Simulation summary

r2SCAN run on SrBi2TiO6 (space group R3) finished: calculated band gap = 3.2 eV
GW (G₀W₀@HSE06) run on K2NaAg3C6 (space group C2/m) finished: calculated band gap = 4.1 eV